Computed values

CrMnFe2 (P4mm) was studied in DFT (r2SCAN), where its magnitude of C_Q(Mn) equals 6.91 MHz and its highest-frequency Mn NQR line equals 2.07 MHz.